With r2SCAN, we obtain for N interstitial at the c-screw threading dislocation of hexagonal AlN (space group P63mc, #186) (screw dislocation, b = [0001], line parallel to b, lowest-energy core configuration found, 1 defect per 10.0 Å of dislocation length) (remark: this method missed its lab check in Si) a binding energy to the dislocation (positive = attractive) at a Fermi level 1.18 eV above the VBM of 5.09 eV and a binding energy to the dislocation (positive = attractive) at a Fermi level 3.33 eV above the VBM of 5.01 eV. With dielectric-dependent r2SCAN hybrid on r2SCAN geometries, we obtain for H interstitial at the 90° Shockley partial dislocation in cubic Si (space group Fd-3m, #227) (Burgers vector 1/6⟨112⟩, line along ⟨110⟩, glide plane (111), core structure: glide set, with the single-period reconstruction, one defect per 15.4 Å of line) (remark: the same calculation in r2SCAN missed its lab check; the clean core has a lower form, which was corrected for) a binding energy to the dislocation (positive = attractive) for a mid-gap Fermi level, charge state 0 at the core and +1 in the bulk of 0.71 eV. With r2SCAN, we obtain for Al on Ga's site at the As core of the 90° Shockley partial in GaAs (space group F-43m) (Burgers vector 1/6⟨112⟩, line along ⟨110⟩, glide plane (111), core structure: glide set, with the double-period reconstruction, one defect per 16.0 Å of line) (remark: this method missed its lab check in Si) a binding energy to the dislocation (positive = attractive) at a Fermi level 0.2 eV above the VBM of 0.02 eV and a binding energy to the dislocation (positive = attractive) at a Fermi level 0.82 eV above the VBM of 0.53 eV. Calculations on W_Si at an a-type edge threading dislocation in hexagonal SiC (space group P63mc, #186) (4H form, slip vector 1/3⟨11-20⟩ on (1-100), line sense along [0001], best core structure found by energy, defect repeat distance along the line 10.1 Å) with r2SCAN (remark: this method missed its lab check in Si; may not be converged with the cell's size; a better reconstructed core would probably bind less) yield a binding energy to the dislocation (positive = attractive) at a Fermi level 0.69 eV above the VBM of 3.57 eV and a binding energy to the dislocation (positive = attractive) at a Fermi level 1.38 eV above the VBM of 4.14 eV. Calculations on germanium on the antimony sublattice at the Ga-core 30° Shockley partial dislocation in cubic GaSb (space group F-43m, #216) (Burgers vector 1/6⟨112⟩, line along ⟨110⟩, glide plane (111), core structure: glide set, with its core atoms paired along the line, one defect per 17.3 Å of line) with r2SCAN (remark: this method missed its lab check in Si; only the best place tried, as it's hardly bound or is repelled; includes the potential of a charged line, which depends on the cell) yield an Eb to the dislocation (q = -1, Eb > 0 attractive) of -0.04 eV. With HSE06 on r2SCAN geometries, we obtain for S_Ge at the 90° Shockley partial in cubic Ge (space group Fd-3m, #227) (Burgers vector 1/6⟨112⟩, line along ⟨110⟩, glide plane (111), core structure: glide set, with the double-period reconstruction, one defect per 16.1 Å of line) (remark: the same calculation in r2SCAN missed its lab check in Si; an electronic state is unsure) a binding energy to the dislocation (positive = attractive) for a mid-gap Fermi level, charge state 0 at the core and +1 in the bulk of 1.49 eV and an Eb to the dislocation (q = 0, Eb > 0 attractive) of 1.54 eV. Calculations on B_Al at the Al core of the 30° Shockley partial dislocation in cubic AlAs (space group F-43m, #216) (Burgers vector 1/6⟨112⟩, line along ⟨110⟩, glide plane (111), core structure: glide set, with its core atoms paired along the line, one defect per 16.1 Å of line) with HSE06 on r2SCAN geometries (remark: the same calculation in r2SCAN missed its lab check in Si) yield an Eb to the dislocation (q = 0, Eb > 0 attractive) of 0.69 eV. Calculations on Au on Pt's site at the 1/2⟨110⟩ 60° dislocation in Pt (space group Fm-3m) (Burgers vector 1/2⟨110⟩, line along ⟨110⟩, glide plane (111), one defect per 8.3 Å of line) with RPBE on PBEsol geometries (remark: the same calculation in r2SCAN missed its lab check in other metals) yield a defect–dislocation interaction energy, with attraction counted as positive of 0.25 eV. Calculations on Fe on Au's site at the 1/2⟨110⟩ 60° dislocation in Au (space group Fm-3m) (Burgers vector 1/2⟨110⟩, line along ⟨110⟩, glide plane (111), one defect per 8.7 Å of line) with PBEsol (remark: the same calculation in r2SCAN missed its lab check in other metals) yield a defect–dislocation interaction energy, with attraction counted as positive of 0.08 eV. Calculations on substitutional Si on the In site at the P core of the Lomer edge dislocation in cubic InP (space group F-43m, #216) (Burgers vector 1/2⟨110⟩, line along ⟨110⟩, glide plane (001), core structure: 5/7 ring, one defect per 16.7 Å of line) with r2SCAN (remark: this method missed its lab check in Si; includes the potential of a charged line, which depends on the cell; the crystal between the cell's cores is strongly sheared) yield an Eb to the dislocation (q = +1, Eb > 0 attractive) of 0.82 eV. Calculations on substitutional In (Ir site) at the 1/2⟨110⟩ dislocation of edge character in cubic Ir (space group Fm-3m, #225) (1/2⟨110⟩(111) slip system, dislocation line along ⟨112⟩, one defect every 9.4 Å along the dislocation) with RPBE on PBEsol geometries (remark: the same calculation in r2SCAN missed its lab check in other metals) yield a defect–dislocation interaction energy, with attraction counted as positive of 1.23 eV. With dielectric-dependent r2SCAN hybrid on r2SCAN geometries, we obtain for O interstitial at the 90° Shockley partial dislocation in cubic C (space group Fd-3m, #227) (Burgers vector 1/6⟨112⟩, line along ⟨110⟩, glide plane (111), core structure: glide set, with the double-period reconstruction, one defect per 10.1 Å of line) (remark: the same calculation in r2SCAN missed its lab check in Si) an Eb to the dislocation (q = 0, Eb > 0 attractive) of 5.96 eV. Calculations on Ni_i at a pure-edge threading dislocation with b = 1/3⟨11-20⟩ in hexagonal GaN (space group P63mc, #186) (Burgers vector 1/3⟨11-20⟩, line along [0001], glide plane (1-100), core structure: 8 ring, one defect per 10.4 Å of line) with HSE06 on r2SCAN geometries (remark: the same calculation in r2SCAN missed its lab check in Si; the clean core has a lower form, which was corrected for; the core shifts or is rebuilt, so it depends on the defects' spacing) yield an Eb to the dislocation (q = +1, Eb > 0 attractive) of 4.61 eV and an Eb to the dislocation (q = 0, Eb > 0 attractive) of 4.95 eV. Calculations on substitutional Re (Nb site) at the 1/2⟨111⟩ dislocation of edge character in cubic Nb (space group Im-3m, #229) (1/2⟨111⟩(110) slip system, dislocation line along ⟨112⟩, one defect every 8.0 Å along the dislocation) with r2SCAN on PBEsol geometries (remark: this method missed its lab check in other metals; only the best place tried, as it's hardly bound or is repelled) yield a defect–dislocation interaction energy, with attraction counted as positive of -0.10 eV. Calculations on V_Cd at the Cd core of the 30° Shockley partial dislocation in cubic CdTe (space group F-43m, #216) (Burgers vector 1/6⟨112⟩, line along ⟨110⟩, glide plane (111), core structure: glide set, unreconstructed, one defect per 18.5 Å of line) with HSE06 on r2SCAN geometries (remark: the same calculation in r2SCAN missed its lab check in Si; includes the potential of a charged line, which depends on the cell) yield a binding energy to the dislocation (positive = attractive) at a Fermi level 0.38 eV above the VBM of 1.05 eV and a binding energy to the dislocation (positive = attractive) at a Fermi level 1.46 eV above the VBM of 1.37 eV.